Calculated properties

At the DFT (r2SCAN) level, dissolved Ca in trigonal V2N (divanadium nitride) (#162) (rich limits set by the pure elements or spontaneous vacancies, ignoring other compounds) (remark: this method missed its lab check) shows an activation energy for V-vacancy-mediated diffusion at equilibrium under V-rich conditions, referenced to the most stable site of 4.87 eV and an equilibrium E_a for V-vacancy-assisted diffusion from the ground-state site, N-rich of 3.22 eV.
According to DFT (r2SCAN), dissolved Mg in VN (P-6m2) (rich limits set by the pure elements or spontaneous vacancies, ignoring other compounds) (remark: this method missed its lab check; a structure wasn't relaxed in its final electronic state; this route is in doubt) has an activation energy for V-vacancy-mediated diffusion at equilibrium under V-rich conditions, referenced to the most stable site of 6.62 eV and an equilibrium E_a for V-vacancy-assisted diffusion from the ground-state site, N-rich of 3.91 eV.